Within rev-vdW-DF2, the elementary step *SiH$_{2}$Cl$_{2}$ → *SiHCl$_{2}$ + *H over Sc/Si-terminated ScSi(010) (lattice parameters ordered c < a < b) (remark: this method missed its lab check; a much lower path may exist; it probably has a faster way to split; DFT didn't follow the whole path; a reactant or product has no intact minimum) is found to have a forward barrier E$_{a}$,fwd, referenced to the adsorbed reactant of 1.63 eV and a transition-state energy relative to the gas-phase reactant of -0.70 eV.
A C atom (in a molecule with no bond to the surface; bonded to 2 H, N and C; one of 2 alike) of intact adsorbed SiH3(NEt2) on SiO$_{2}$(101) (α-cristobalite, single SiOH: 4.9 nm⁻²) (coverage 0.61 × 10¹⁴ cm⁻²) was studied in HSE06 ΔSCF on r2SCAN+rVV10 geometries (remark: its lab check passed, but had no case like this), where its binding energy E$_{b}$ of the carbon 1s level with respect to the vacuum level of the surface without adsorbates (calibrated to one measured line) equals 291.18 eV.
An ordered monolayer of the phosphonic acid C11H26NO3P (R-PO(OH)2 → RPO3H* + ½ H2, R = 11-aminoundecyl) on pristine Pt(111) (5 molecules/nm², 1 per cell) was studied in optB88-vdW on rev-vdW-DF2 geometries (remark: this kind of calculation missed its lab check; such changes were mostly too negative; noisy by about 0.05 eV; includes a rearrangement of the surface), where its work function shift ΔΦ on coating equals -3.18 eV.
An O atom (bonded to 1 Ga and 3 Zn; 3.93 Å from the defect) at interstitial H (charge +1; as a hydroxyl; nearest metals Zn at 2.3 Å, Zn at 2.5 Å, Zn at 2.5 Å, Zn at 2.6 Å and Zn at 2.7 Å) in amorphous Ga-Zn oxide (Ga:Zn = 1:5) was studied in r2SCAN meta-GGA (remark: not checked against measurements; a learned potential made the glass; without the cell's charged background, about 0.2 eV higher per unit of positive charge; with the core hole its sign may differ), where its initial-state O 1s core-level shift (CLS) from the mean O binding energy in the defect-free film equals -0.33 eV and its initial-state chemical shift of the O 1s XPS binding energy from the same atom's defect-free value equals 0.13 eV.
Within TASK on r2SCAN geometries, Zn-doped InSb (F-43m, 9.0×10²⁰ cm⁻³, 6.25% of In sites substituted) (ordered doping with neutral centers, lattice parameters constrained to undoped r2SCAN+rVV10 values, excluding spin-orbit coupling) (remark: not checked against measurements) is found to have a Fermi energy below the valence band edge for jellium doping of the pure host to the same hole density of 0.322 eV.
Within HSE06 on r2SCAN geometries, 3.0×10²¹ cm⁻³ Tl-doped SiC (polytype 4H, P63mc, Si-site dopant fraction 6.25%) (neutral dopant in a periodic supercell, hexagonal site with 4 C neighbors, undoped r2SCAN lattice parameters, 3m site symmetry, without SOC) (remark: not checked against measurements; another form is close in energy, and other methods may prefer it; one dopant per cell can't show mixed charge states) is found to have a number of free charge carriers in the host bands per impurity atom of 0.00.
the gas-phase silylation Ni(Me-amd)2 + Si2H6 → Ni(Me-amd)(SiH3) + SiH3N(C(CH3)(NCH3))(CH3) (Me-amd: N,N'-dimethylacetamidinate) was studied in r2SCAN-D4//ωB97X-D3(BJ) (remark: not checked against measurements; the saddle lies below the separated products; a far lower saddle may exist), where its activation enthalpy at 298 K relative to the separated reactants on the triplet surface equals 33.4 kJ/mol.
Within r2SCAN on HSE06 geometries, a zirconium substitutional on hafnium complexed with a scandium substitutional on hafnium (Zr$_\text{Hf}$–Sc$_\text{Hf}$) in hafnia in Pca2$_{1}$ (charge 0, spin 1/2, about C1 symmetry, nucleus: Hf with 7 O at 2.03 to 2.24 Å, 2.24 Å from the atom with the most spin) (remark: the electron may be partly the host's own) is found to have an integrated spin magnetization in the atom's Voronoi volume of -0.010 electrons.
Within HSE06 on r2SCAN geometries, a Ga atom (bonded to 5 O; 2.92 Å from the defect) at interstitial H (charge -1; as H on metal; nearest metals Ga at 1.6 Å, Ga at 2.3 Å, Ga at 2.4 Å, Ga at 2.9 Å and In at 3.2 Å) in non-crystalline In-Ga oxide of metal composition In:Ga = 1:5 (remark: such values missed their lab check; a learned potential made the glass; usually not the lowest form at this charge) is found to have a C_Q (e²qQ/h) of ⁷¹Ga of 16.4 MHz.
Within HSE06 ΔSCF on r2SCAN+rVV10 geometries, a Cl atom (bonded to H, and to Si of the surface) of intact adsorbed HCl on bare β-Si$_{3}$N$_{4}$ (10-10) surface (coverage 0.76 × 10¹⁴ cm⁻²) (remark: not checked against measurements; at best metastable, as a reacted form is lower; less sure, as electrons probably drifted into a level that the hole pulls down) is found to have a Cl 2p3/2 binding energy shift relative to Cl bonded to H in gas-phase HCl of 0.86 eV.
Within PBEsol on HSE06 geometries, a silver substitutional on silicon (Ag$_\text{Si}$) in zinc-blende Si$_{0.5}$Ge$_{0.5}$ (an ordered alloy, charge -2, spin 1/2, about C1 symmetry, nucleus: Ag with 4 Ge at 2.44 to 2.49 Å, part of the defect, 2.49 Å from the atom with the most spin) (remark: transition-metal guests' couplings missed their lab check; the orbital term is left out, and may be large) is found to have an isotropic component of the silver-107 hyperfine tensor of 2.56 MHz and an anisotropic ¹⁰⁷Ag hyperfine constant b (A$_{∥}$ = a + 2b) of -10.2 MHz.
The band of the antisymmetric N-C stretch of CH3 bonded to N (the higher in wavenumber of 2 such; 2 modes per cell) at the reacting site after the step Ti(NMe2)4 → Ti(NMe2)3* + NMe2* on Ru(0001) with hcp-site O at one-quarter-monolayer coverage in a (2×2) arrangement (supercell cross-section 1.0 nm²) was studied in DFT (PBEsol) (remark: the product may have lower forms), where its d$_{avg}$ of the bonds involved in the stretching mode equals 1.438 Å.
Within r2SCAN molecular dynamics, the recoil ejection of N from the surface of free monolayer of h-BN (outermost N held by 3 N-B bonds to the surface, knocked at 50° to the outward normal with a random open azimuth, 21.58 eV recoil, single trajectory, 4.06 nm² slab cell, 0 K) is found to have a spin moment inside the atomic spheres of the nitrogen at 5.01 fs of 0.00 Bohr magnetons, a spin moment inside the atomic spheres of the nitrogen at 9.82 fs of 0.31 Bohr magnetons, a spin moment inside the atomic spheres of the nitrogen at 14.78 fs of 0.94 Bohr magnetons, a spin moment inside the atomic spheres of the nitrogen at 20.58 fs of 1.09 Bohr magnetons, a spin moment inside the atomic spheres of the nitrogen at 27.78 fs of 1.32 Bohr magnetons and a spin moment inside the atomic spheres of the nitrogen at 37.45 fs of 1.62 Bohr magnetons.
Within transition-state theory on HSE06//r2SCAN+rVV10 with r2SCAN+rVV10's prefactor, a single Ni atom adsorbed on clean MgO(100) (remark: the same calculation in r2SCAN+rVV10 missed its lab check on barriers; assumes that the spin changes freely along the path) is found to have a hop frequency per pathway in the easiest direction at 25 °C of 5.9e+07 s⁻¹, a hop frequency per pathway in the easiest direction at 100 °C of 4.7e+08 s⁻¹, a hop frequency per pathway in the easiest direction at 250 °C of 5e+09 s⁻¹ and a hop frequency per pathway in the easiest direction at 400 °C of 1.9e+10 s⁻¹.
the reaction Pt(CH3)3(Cp)* → Pt(CH3)2(Cp)* + CH3* on Si-terminated PtSi(011) (axes b < a < c) precovered with 15.8 Si per nm² (1.58 nm² cell) was studied in harmonic transition-state theory on RPBE//rev-vdW-DF2 (remark: the surface itself rearranges; the search may have missed a lower arrangement of the layer; may be too fast, as any rise to the separated fragments isn't counted), where its reactive sticking coefficient at 300 °C (log10) equals -13.9.
Within DD-r2SCAN, a titanium substitutional on hafnium complexed with a gallium substitutional on hafnium (Ti$_\text{Hf}$–Ga$_\text{Hf}$) in ordered Hf$_{0.5}$Zr$_{0.5}$O$_{2}$ in Pc (ordered alloy, lowest-energy configuration for each charge state) (remark: the pair may not be bound; not checked against measurements) is found to have a trap level E$_{t}$ − E$_{v}$ (-3/-2) of 5.55 eV, a d(E$_{T}$ − E$_{V}$)/dp, -2/-3 level of 31 meV/GPa and a pressure coefficient of E$_{C}$ − ε(-2/-3) of -18 meV/GPa.
SiHI2 adsorbed on Co/Si-terminated CoSi(100) precovered with 1.3 iPr-amd per nm² (1.56 nm² cell, iPr-amd: N,N'-diisopropylacetamidinate) was studied in rev-vdW-DF2 (remark: this method missed its lab check on clean surfaces; a bond is so stretched that an adsorbate may be little more than its pieces), where its formation energy relative to HI(g), SiH$_{4}$(g) and H$_{2}$(g) equals -3.79 eV.
Within BEEF-vdW on rev-vdW-DF2 geometries, an ordered monolayer of the phosphonic acid C18H39O3P (R-PO(OH)2 → RPO3H* + H*, R = octadecyl, H* on a surface anion) on unmodified GaN (10-10) surface (2.43 molecules/nm², 2 per cell) (remark: this kind of calculation missed its lab check; such changes were mostly too negative; protons moved, so the layer isn't quite the equation's product) is found to have a coating-induced vacuum level shift without band bending of 0.83 eV.
Within rev-vdW-DF2, the reaction Mo((CH3)3CN)2(N(CH3)2)2* → Mo((CH3)3CN)2(CH3NCH2)(N(CH3)2)* + H* on Mo(321) precovered with 3.0 N(CH3)2 per nm² (cell cross-section 1.67 nm^2) (remark: this method missed its lab check on clean surfaces' barriers; it binds differently on the clean surface; the clean surface's value is doubtful; further bonds break past the saddle) is found to have a transition-state destabilisation relative to the clean surface, both energies referenced to the gas (positive = less stable) of 4.60 eV.
An ordered monolayer of the thiol C18H38S (R-SH → RS* + ½ H2, R = octadecyl) on pristine Cu(110) (5.58 molecules/nm², 1 per cell) was studied in rev-vdW-DF2 (remark: without the metal adatoms that real thiolates bind), where its no. of gauche bonds in tails equals 0 per cell, its mean molecule–substrate bond count equals 2 per molecule and its mean molecule–substrate sulfur–copper bond distance equals 2.29 Å.
Within harmonic transition-state theory on optB88-vdW//rev-vdW-DF2, the decomposition of surface-bound N$_{2}$O to surface-bound N$_{2}$ and O on Rh(111) already carrying 9.9 O adatoms per nm² (cell cross-section 1.01 nm^2) (remark: the same calculation in rev-vdW-DF2 missed its lab check on clean surfaces' barriers; the barrier may be far too high, as the path may not begin at the reactant's lowest pose; the layer rearranges into a higher form than its reference, and a lower one may exist; the search may have missed a lower arrangement of the layer) is found to have a decadic logarithm of the forward rate coefficient in s⁻¹ at 200 °C of 0.0, a decadic logarithm of the forward rate coefficient in s⁻¹ at 300 °C of 1.9, a decadic logarithm of the forward rate coefficient in s⁻¹ at 400 °C of 3.2 and a log10 γ (reaction probability per gas-phase collision with the surface, no blocking by the layer, 300 °C) of -9.9.
Within r2SCAN meta-GGA, a hydrogen interstitial complexed with an aluminum substitutional on silicon (H$_\text{i}$–Al$_\text{Si}$) in zircon (ZrSiO$_{4}$) (charge 0, C1 symmetry, local vibrational mode: the 2nd highest of 4, a bend or wag of H across its bond to O) (remark: may lie within the host's longitudinal optical band) is found to have a harmonic wavenumber of 1156 1/cm and a harmonic vibrational frequency with ¹⁸O substituted for ¹⁶O at an O site 0.98 Å from the defect H atom of 1154 1/cm.
Within LAK on r2SCAN geometries, an In atom (bonded to 6 O at 2.12 to 2.31 Å) in amorphous indium gallium zinc oxide with an atomic ratio of In:Ga:Zn = 3:1:1 (pristine, quenched model 5) (remark: such values missed their lab check, which had only other elements; a learned potential made the glass) is found to have a ¹¹⁵In C_Q of 168 MHz.
P at the Σ9 (114)[1-10] symmetric tilt grain boundary in bcc W (1.17 solute atoms per nm²) was studied in r2SCAN meta-GGA (remark: this method missed its lab check), where its segregation energy at the most stable site, relative to the most stable site in bulk W (negative = bound) equals -3.01 eV.